First-principles data

At the r2SCAN on HSE06 geometries level, the S–O complex (SN–ON) in zinc-blende boron nitride (charge +1, spin 1/2, about Cs symmetry, nucleus: B with 3 N at 1.53 to 1.54 Å and 1 S at 1.78 Å, 2.66 Å from the atom with the most spin) (remark: this charge is never the stable one; in a test radical the isotropic part was over 25% off the all-electron value) shows an isotropic hyperfine parameter a for ¹¹B of 27.0 MHz and a dipolar hyperfine coupling T of ¹¹B (A∥ = a_iso + 2T) of 2.56 MHz.